According to r2SCAN meta-GGA, Ag9Au17Bi in Imm2, #44 has a net spin moment of 0.0 μB per atom.

At the r2SCAN meta-GGA level, Be3In2Si6O18 in P6/mcc, #192 shows a calculated density of 3.22 g/cm3, an E_compound − E_competing phases of 5 meV atom⁻¹ and an atomisation energy per atom of 6.11 eV atom⁻¹.

According to r2SCAN meta-GGA, Pb2Ru2O7 in Fd-3m has a calculated density of 8.77 g/cm3, an E_compound − E_competing phases of 30 meV atom⁻¹, an atomisation energy per atom of 4.65 eV atom⁻¹ and a DOS at E_F of 0.48 per eV per atom.

According to r2SCAN meta-GGA, the (031) surface of Co2MoN3 in Imm2 has a non-dissociative H2O adsorption energy with the r2SCAN functional of -0.32 eV.